r2SCAN run on a-HfO2 with a Rh3Ru overlayer (remark: a learned potential made the glass; this method failed a lab check: effective work function on HfO₂) finished: effective workfunction Φ_eff = 4.520 eV
r2SCAN run on crystalline Ni3Al on amorphous HfO2 with 7 O/nm² between them (remark: a learned potential made the glass; this method failed its lab check) finished: effective workfunction Φ_eff = 5.137 eV
r2SCAN run on BaSi on amorphous HfO2 (remark: a learned potential made the glass; this method failed a lab check: effective work function on HfO₂) finished: effective workfunction Φ_eff = 3.334 eV
r2SCAN run on Pb3Tc on amorphous HfO2 (remark: a learned potential made the glass; this method failed a lab check: effective work function on HfO₂) finished: effective workfunction Φ_eff = 4.094 eV
r2SCAN run on a-HfO2 with a largely disordered AlSc overlayer, interfacial oxygen 2 nm⁻² (remark: a learned potential made the glass; this method failed its lab check) finished: effective workfunction Φ_eff = 3.535 eV
r2SCAN run on a-SiO2 with a TiY overlayer (remark: a learned potential made the glass) finished: effective workfunction Φ_eff = 3.142 eV, separated-electrode WF = 2.807 eV
r2SCAN run on a-SiO2 with an InRu overlayer (remark: a learned potential made the glass) finished: effective workfunction Φ_eff = 4.009 eV, separated-electrode WF = 4.138 eV, unrelaxed W_sep = 0.114 J m-2
r2SCAN run on a-Al2O3 with a crystalline Nb3YN4 overlayer, interfacial oxygen 7 nm⁻² (remark: a learned potential made the glass; this method failed its lab check) finished: effective workfunction Φ_eff = 5.206 eV
r2SCAN run on a-ZrO2 with an Os3Pd overlayer (remark: a learned potential made the glass; this method failed a lab check: effective work function on HfO₂) finished: effective workfunction Φ_eff = 4.512 eV
r2SCAN run on a-HfSiO4 with a crystalline NiW overlayer, interfacial oxygen 4.5 nm⁻² (remark: a learned potential made the glass; this method failed its lab check) finished: effective workfunction Φ_eff = 4.900 eV
r2SCAN run on a-ZrO2 with a crystalline Ti3AlN4 overlayer (remark: a learned potential made the glass; this method failed its lab check) finished: effective workfunction Φ_eff = 3.535 eV
r2SCAN run on a-ZrO2 with a crystalline Mo3YN4 overlayer, interfacial oxygen 4.5 nm⁻² (remark: a learned potential made the glass; this method failed its lab check) finished: effective workfunction Φ_eff = 4.458 eV
r2SCAN run on a-ZrO2 with a CuPt overlayer (remark: a learned potential made the glass; this method failed a lab check: effective work function on HfO₂) finished: effective workfunction Φ_eff = 4.735 eV
r2SCAN run on a-Al2O3 with a crystalline Tc3Ir overlayer, interfacial oxygen 2 nm⁻² (remark: a learned potential made the glass; this method failed its lab check) finished: effective workfunction Φ_eff = 4.965 eV
r2SCAN run on a-Al2O3 with a crystalline Zr3Sc overlayer, interfacial oxygen 7 nm⁻² (remark: a learned potential made the glass; this method failed its lab check) finished: effective workfunction Φ_eff = 3.287 eV
r2SCAN run on a-HfSiO4 with a Ni3Tc overlayer (remark: a learned potential made the glass; this method failed a lab check: effective work function on HfO₂) finished: effective workfunction Φ_eff = 4.681 eV